[DFT-PBEsol] α-Al2O3(0001) (hydroxylated, bridging OH: 15.3 nm⁻²), band of the O-H stretch of OH bonded to two Al (2 modes per cell) at the reacting site after the step O-H* + O-SiMe2(NMe2)* → (O)2SiMe2* + HNMe2 (earlier: SiMe2(NMe2)2 binds at O-H and loses NMe2 as HNMe2), computational cell 1.4 nm² in area (remark: not checked against measurements; the product may have lower forms): infrared intensity (per cell, field normal to the surface) = 20 km/mol
[r2SCAN+rVV10] α-cristobalite SiO2(101) slab with 4.9 single Si–OH groups per square nanometer of surface, reaction O-H* + GeCl4 + NMe3 → O-GeCl3* + NMe3·HCl (first ligand exchange), simulation box cross-sectional area: 1.63 nm2: highest occupied level of the slab (before the step, relative to vacuum) = -8.31 eV, lowest unoccupied level of the slab (before the step, relative to vacuum) = -1.60 eV, highest occupied level of the slab (after the step, with any gaseous product gone, relative to vacuum) = -8.02 eV, lowest unoccupied level of the slab (after the step, with any gaseous product gone, relative to vacuum) = -3.04 eV
[DFT-HSE06] fluorine-on-oxygen substitutional defect in InGaZnO4 (amorphous), nearest neighbors of the original O atom: Ga (1.85 Å), Zn (2.05 Å), In (2.16 Å), In (2.55 Å) (remark: a learned potential made the glass; not checked against measurements; one site in one model): Fermi level, counted upwards from the conduction band minimum, at which the ion takes two electrons and parts into a neutral O vacancy and a distant ion (charge +1) = 0.61 eV
[harmonic transition-state theory on rev-vdW-DF2] the reaction HCOOH* → HCO* + OH* on Mo(110) precovered with 7.1 CO per nm², 1.12 nm² cell (remark: this method missed its lab check on clean surfaces' barriers; the layer rearranges into a higher form than its reference, and a lower one may exist): log10 of the backward rate constant in s⁻¹ (300 °C, per site at unit coverages) = -2.0
[r2SCAN ΔSCF] amorphous InZnO_x (In/Zn = 1/3), O atom (neighbours Zn at 1.90 Å (which has 4 O), Zn at 1.95 Å (4 O), Zn at 1.97 Å (4 O), Zn at 2.05 Å (4 O)), pristine structure from quench run 7 (remark: not checked against measurements; a learned potential made the glass): core-level O 1s binding-energy shift (relative to its element's mean in the defect-free film) = 0.04 eV
[RPBE//rev-vdW-DF2] reaction Cu(hfac)(cod)* → Cu(cod)* + hfac* on Al-terminated θ-CuAl2(001) precovered with 3.8 CH3 per nm², 1.83 nm² cell, cod: 1,5-cyclooctadiene, hfac: hexafluoroacetylacetonate (remark: the surface itself rearranges; the search may have missed a lower arrangement of the layer): energy of the transition state relative to the gas-phase reactant = -0.21 eV
[HSE06 (relaxed in HSE06)] (O2)_i in amorphous In–Ga–Zn–O (In:Ga:Zn = 1:3:2), at the edge of a void, where it stays an S = 1 O2 molecule at net charge 0, neither O attached to a metal, electron chemical potential at the CBM, O2 gas reservoir (remark: a learned potential made the glass; not checked against measurements, and a related check on crystals missed; without dispersion; one site in one model): formation energy (charge -1) = -0.05 eV
[PBEsol on HSE06 geometries] 4H-SiC (P63mc), As–Cl defect pair (AsSi–ClC), 4H polytype, charge -1, spin 1/2, on the hexagonal site of C and the hexagonal site of Si, about C1 symmetry, nucleus: C with 4 Si at 1.87 to 1.89 Å, 4.41 Å from the atom with the most spin: isotropic ¹³C hyperfine coupling a = 29.7 MHz, axial ¹³C hyperfine coupling b (A∥ = a + 2b) = 1.00 MHz, net spin on the atom (in its Voronoi cell) = 0.014 electrons
[ωB97M-V//ωB97X-D3(BJ)] exchange reaction CuI(g) + SiH2Cl2(g) → CuH(g) + SiHCl2I(g) (remark: not checked against measurements): reaction enthalpy at 298 K = 88.1 kJ/mol, Gibbs energy of reaction at 100 °C and 1 bar = 89.4 kJ/mol, Gibbs energy of reaction at 200 °C and 1 bar = 89.7 kJ/mol, Gibbs energy of reaction at 300 °C and 1 bar = 89.9 kJ/mol, Gibbs energy of reaction at 400 °C and 1 bar = 90.1 kJ/mol
[harmonic transition-state theory on RPBE//rev-vdW-DF2] fragmentation of surface-bound SiH3N(CH3)2 into surface-bound N(CH3)2 and SiH3 on silicon-terminated Mo3Si(110) with 8.9 predeposited silicon atoms per square nanometer, slab area 1.35 × 10⁻¹⁴ cm² per cell (remark: may be too fast, as any rise to the separated fragments isn't counted): log10 of the reaction probability per collision from the gas (300 °C) = -9.3
[optB88-vdW//rev-vdW-DF2] SiH2Cl2 on Co/Si-terminated CoSi(100) with 1.3 iPr-amd nm⁻² preadsorbed, 1.56 nm² cell, iPr-amd: N,N'-diisopropylacetamidinate (remark: the same calculation in rev-vdW-DF2 missed its lab check on clean surfaces; it may split as it lands): adsorption energy (negative if bound) = -1.77 eV
[DFT-r2SCAN] WSi2 (I4/mmm), freestanding (110) thin film (t = 1.14 nm), 5 layers of atoms, upper face decorated with ordered oxygen adatoms at an areal density of 5.6 nm⁻²: relaxed interlayer spacing (layers 1 and 2 from the top) = 2.268 Å, relaxed interlayer spacing (layers 2 and 3 from the top) = 2.271 Å, relaxed interlayer spacing (layers 3 and 4 from the top) = 2.276 Å
[PBE0-D3(BJ)//ωB97X-D3(BJ)] gas-phase dissociation RuH(iPr-amd)(CO)2 → Ru(iPr-amd)(CO)2 + H, iPr-amd: N,N'-diisopropylacetamidinato (remark: not checked against measurements): bond dissociation energy at 0 K = 2.70 eV
[HSE06 on r2SCAN geometries] amorphous In-Ga-Zn-O (In:Ga:Zn = 3:2:1), Ga atom (bonded to 4 O; 3.14 Å from the defect) at interstitial H (charge -1; as a hydroxyl; nearest metals Zn at 2.2 Å, Zn at 2.4 Å, Zn at 2.5 Å, In at 3.0 Å and In at 3.1 Å) (remark: such values missed their lab check; a learned potential made the glass; the structure isn't a minimum in HSE06; it may ionize in a larger cell; metals trap two of the electrons, and in HSE06 such forms are almost never as stable as charge +1): quadrupole coupling C_Q of ⁷¹Ga = 14.8 MHz
[r2SCAN on r2SCAN+rVV10 geometries] free-standing rock-salt (Fm-3m) AlN(100) slab with 8 cation layers, (2×2) cell, 2 HF(ads)/32 Å² on each side (remark: not checked against measurements): energy of the crystal that it was cut from relative to the bulk wurtzite (P63mc) phase = 331.0 meV per cation
[HSE06 ΔSCF on r2SCAN+rVV10 geometries] unpassivated diamond (100) 2×1 with symmetric dimers, C atom (in C8H23HfN4; bonded to 2 H and N, and to C of the surface) of reacted Hf(NMe2)4 (split into C8H23HfN4 (on C) and H (on C)), 0.99 nm⁻² coverage (remark: its lab check passed, but had no case like this; other products may be lower): core-level C 1s binding energy (from the vacuum level of the adsorbate-free surface, calibrated to one measured line) = 291.22 eV, core-level C 1s binding-energy shift (relative to the substrate's own line) = 0.22 eV
[harmonic transition-state theory on rev-vdW-DF2] the reaction Si2Cl6* → SiCl2SiCl3* + Cl* on Si-terminated CoSi2(111) precovered with 3.4 (Cp) per nm², 1.49 nm² cell (remark: this method missed its lab check on clean surfaces' barriers; the surface itself rearranges; the search may have missed a lower arrangement of the layer; the barrier may be too low, as DFT didn't follow the whole path; may be too fast, as any rise to the separated fragments isn't counted): log10 of the forward rate constant in s⁻¹ (200 °C) = 0.0, log10 of the forward rate constant in s⁻¹ (300 °C) = 2.3, log10 of the forward rate constant in s⁻¹ (400 °C) = 3.9, log10 of the reaction probability per collision from the gas (300 °C, if the layer doesn't block it) = -10.4
[HSE06 on r2SCAN geometries] amorphous In-Ga-Zn-O (In:Ga:Zn = 1:1:4), O atom (bonded to 1 Ga and 2 Zn; 3.65 Å from the defect) at an O vacancy holding two H (charge +2; as one H on metal and a hydroxyl; the missing O was bonded to 1 In, 1 Ga and 2 Zn; nearest metals Ga at 1.9 Å, Zn at 2.0 Å, In at 2.6 Å, Ga at 3.3 Å and Zn at 3.5 Å) (remark: such values missed their lab check; a learned potential made the glass; the structure isn't a minimum in HSE06): quadrupole coupling C_Q of ¹⁷O = 4.77 MHz
[RPBE on rescaled rev-vdW-DF2 geometries] layer of atomic H on the Al-terminated γ-TiAl(110) surface, indices of the four-atom cell, 10.2 H atoms/nm² (remark: the same calculation in rev-vdW-DF2 missed its lab check on pure metals): mean adsorption energy per H atom (H taken from gaseous ½ H2, negative if exothermic) = -0.25 eV
[DFT-HSE06] bixbyite In2O3 (Ia-3), As on O's site, net spin 0 μB at charge +5 and 1 μB at charge +4, in a metastable form at charge +5 (remark: it has rearranged away from the named sites; one charge is never the lowest (negative U); an unsure charge correction): transition level above valence band (+5/+4) = 1.62 eV, transition level below conduction band (+5/+4) = 0.99 eV
[DFT-HSE06] C vacancy near the 4H-SiC/nitrided SiO2 interface, polar faces, 1.3 Å into the 4H-SiC from interface 1, the Si face, (0001), of 4H-SiC against nitrided SiO2, at a site bonded to 4 Si, Fermi level at the VBM of 4H-SiC, against graphite (remark: one site in one model; the defect moves or rebonds away from this site; not checked against measurements): formation energy (charge +2) = 0.61 eV, formation energy (charge +1) = 2.22 eV
[r2SCAN on r2SCAN+rVV10 geometries] slab model of the antipolar orthorhombic Pbca HfO2 (001) surface (free-standing, 6 cation layers), indexed with a = 10.0 Å, b = 5.2 Å, c = 5.0 Å, coverage of 2 HF per 52 Å² on each surface (remark: not checked against measurements; the bare film is only metastable): energy change from the bare film (per HF taken up, negative if favorable) = -2.541 eV
[CCSD(T)//ωB97X-D3(BJ)] the gas-phase dissociative electron attachment e⁻ + SiEt(OMe)3 → Si(OMe)3⁻ + C2H5 (remark: not checked against measurements): thermochemical threshold energy at 0 K = 2.56 eV
[HSE06 on r2SCAN+rVV10 geometries] polar Pca2₁ phase of ZrO2 with 6.25 cat.% Nd and compensating vacancies on 1.56% of O sites, in-plane cell vectors of the polar phase's (001) plane scaled by 0% biaxial strain, own orientation of lowest energy, one special quasi-random Zr30Nd2O63 cell (remark: not checked against measurements): energy relative to the polar Pca21 film = 0.0 meV per formula unit
[DFT-HSE06] Si, Ga–Pt defect pair (GaSi–PtSi), charge 0, spin 1/2, about Cs symmetry, nucleus: Si with 1 Pt at 2.33 Å and 3 Si at 2.35 to 2.39 Å, 2.33 Å from the atom with the most spin, mean of 2 alike (remark: the isotropic part lacks core polarization): isotropic ²⁹Si hyperfine coupling a = -19.2 MHz, axial ²⁹Si hyperfine coupling b (A∥ = a + 2b) = -6.43 MHz
[r2SCAN+rVV10] bare Al(111), O atom (bonded to Ru, and to Al of the surface; one of 3 alike) of intact adsorbed RuO4, coverage 0.91 per nm² (remark: at best metastable, as a reacted form is lower): bond length O-Ru = 1.87 Å, bond length O-Al (to the surface) = 1.74 Å, height above the adsorbate-free surface's top heavy atom = 2.0 Å
[ωB97X-D3(BJ)] proton-transfer transition state of the gas-phase ligand exchange RuCl4 + (CH3)3CNH2 → Ru((CH3)3CNH)Cl3 + HCl, singlet PES: Ru-Cl distance (breaking bond) = 2.59 Å, Ru-Cl Mayer bond order (breaking bond) = 0.46, H-N distance (breaking bond) = 1.68 Å, H-N Mayer bond order (breaking bond) = 0.10, Ru-N distance (forming bond) = 1.93 Å, Ru-N Mayer bond order (forming bond) = 0.95
[HSE06 ΔSCF on r2SCAN+rVV10 geometries] clean Y2O3(111) (bixbyite, space group Ia-3), surface Y atom (bonded to 5 O, and to 2 O of the adsorbate; 1.1 Å below the adsorbate-free surface's top heavy atom) beside reacted hexafluoroacetylacetone (enol) (split into C5HF6O2 (on Y) and H (on O)), 0.52 nm⁻² coverage (remark: its lab check passed, but had no case like this; its calibration, in a metal, may not carry over; other products may be lower; less sure for a transition metal in a compound): core-level Y 3d5/2 binding energy (from the vacuum level of the adsorbate-free surface, calibrated to one measured line) = 161.20 eV
[DFT-PBEsol] bare (0001)-oriented Ru, band of the umbrella of CH3 bonded to Si (one mode per cell) at the reacting site after the step SiHMe3 → SiMe3* + H*, computational cell 1.0 nm² in area (remark: not checked against measurements; the product may have lower forms): infrared intensity (per cell, field normal to the surface) = 2.1 km/mol
[LC-ωPBE-D3(BJ)/SMD//B3LYP-D4] reaction of the HF2⁻ anion with SiF3–OSi(OH)3 (model compound for SiO2) that cleaves the Si–O linkage in water, microsolvated by 4 extra waters, 1 mol/L etchant, associative route (remark: this method missed its lab check; in ωB97M-V/SMD it lies below a neighboring minimum, so is no barrier from that side): Gibbs energy of the first transition state relative to the separated reactants (Si-F forms and H transfer, 25 °C) = 9.4 kJ/mol, Gibbs energy of the third transition state relative to the separated reactants (H transfer, 25 °C) = -37.2 kJ/mol
[RPBE//r2SCAN+rVV10] otherwise clean Ge(001)-2×1, reaction GeH2* → GeH* + H* (decomposition of an adsorbed fragment; the group's H moves to a surface Ge atom that is bonded to its site) bridging neighbouring atoms of two dimers in one row (Ge and Ge), 2.56 nm² cell (remark: r2SCAN+rVV10 missed its lab check on barriers; other bonds change too; the surface rearranged as it relaxed): activation barrier = 0.41 eV, reverse barrier = 0.74 eV
[r2SCAN+rVV10//rev-vdW-DF2] cyclo[CCHCHCHCH] adsorbed on Mo/N-terminated β-Mo2N(001) (remark: the same calculation in rev-vdW-DF2 missed its lab check): formation energy (against CH4(g) and H2(g)) = 4.75 eV